First-principles data

Crystal & Symmetry & Case & Method & Remark & Phonon-scattering resonance frequency f$_{res}$ [THz] \\
\hline
3C-SiC & F-43m & Gd on C's site, charge +3, Gd relaxed off the site & r2SCAN + T-matrix & not checked against measurements; the defect's scattering is probably a little low; a weak resonance can come from the cell's size & 2.5 \\
Ge-I & - & C on a lattice site, charge-neutral & r2SCAN + T-matrix & not checked against measurements & 3.8 \\
cubic BAs & F-43m & P on B's site, charge +2 & PBEsol (partly with r2SCAN force constants) + T-matrix & not checked against measurements; from a small supercell, whose images affect the defect strongly & 4.0 \\
cubic BN & - & Sn-on-B substitution, charge state +1 & r2SCAN + T-matrix & not checked against measurements; the defect's scattering is probably a little low; a weak resonance can come from the cell's size & 5.4 \\